First-principles data

We ran r2SCAN ΔSCF on r2SCAN+rVV10 geometries on a surface Mo atom (bonded to O and 10 Mo, and to N of the adsorbate; 1.1 Å below the adsorbate-free surface's top heavy atom) beside intact adsorbed benzotriazole on Mo(110), with half a layer of O in threefold hollows (2×1) (coverage 0.89 per nm²) (remark: its lab check passed, but had no case like this) and found that its Mo 3d5/2 XPS peak position on a Fermi-referenced binding-energy scale calibrated with one measured line is 228.04 eV, its Mo 3d5/2 CLS relative to the substrate component is 0.14 eV, its initial-state component of the Mo 3d5/2 binding energy shift with respect to the substrate line is 0.25 eV and its final-state component of the Mo 3d5/2 CLS (referenced to the substrate line) is -0.11 eV.